Computed values

- N on O's site near the interface of amorphous Al2O3 on bixbyite In2O3(001), 0.1 Å into the bixbyite In2O3 from interface 1: HISS (remark: one site in one model; includes a wider rearrangement of the stack; the same calculation in HSE06 missed its lab check) ε(+3/+2) above E_V of bixbyite In2O3 1.87 eV, ε(+3/0) above E_V of bixbyite In2O3 1.98 eV, ε(+2/0) above E_V of bixbyite In2O3 2.03 eV